According to PBEsol, GaAlAsP [Pm] (1 + 1 superlattice) has a conduction-band effective mass of 0.11 m_e.

According to PBEsol, InGaAlAs3 [Pm] (1 + 1 superlattice) has a conduction-band effective mass of 0.03 m_e.

According to r2SCAN, Zn4TeSeS2 [Pm] (periodic 2/2 multilayer) has a conduction-band effective mass of 0.17 m_e.

At the r2SCAN level, CdHgS2 [Pmc21] (1 + 1 superlattice) shows a conduction-band effective mass of 0.08 m_e.

According to GLLB-SC, Cd3STeSe [Pmm2] (periodic 1/1 multilayer) has a conduction-band effective mass of 0.11 m_e.

At the LDA level, Sn$_{2}$SSe$_{3}$ [P3m1] shows a conduction-band effective mass of 0.25 m_e.

At the PBEsol level, Ruddlesden–Popper Li$_{2}$SrTa$_{2}$O$_{7}$ [I4/mmm] shows a conduction-band effective mass of 0.41 m_e.

At the PBEsol level, ScAlB$_{2}$N$_{4}$ [P3m1] (2 + 2 superlattice) shows a conduction-band effective mass of 1.30 m_e.

According to PBEsol, NaAlS$_{2}$ [P3m1] has a conduction-band effective mass of 0.25 m_e.

According to r2SCAN, CsLuS2 [R-3m] has a conduction-band effective mass of 0.44 m_e.

At the GLLB-SC level, Cd2Mg2SeTe3 [Pmm2] shows a conduction-band effective mass of 0.16 m_e.

At the PBEsol level, YAlN2 [P3m1] shows a conduction-band effective mass of 0.25 m_e.

At the LDA level, BaSrTi$_{2}$O$_{6}$ [P4/mmm] (1 + 1 superlattice) shows a conduction-band effective mass of 0.55 m_e.

At the optB88-vdW level, Cu$_{2}$ScGaO$_{4}$ [P$\bar{6}$m2] (2 + 2 superlattice) shows a conduction-band effective mass of 0.59 m_e.

At the revPBE level, CdMgZn$_{2}$Se$_{4}$ [P3m1] shows a conduction-band effective mass of 0.11 m_e.

According to PBE+D3, ZnPbHg2S2Te2 [P3m1] (1 + 1 superlattice) (remark: doubtful: the gap is so narrow that the bands may be inverted) has a conduction-band effective mass of 0.07 m_e.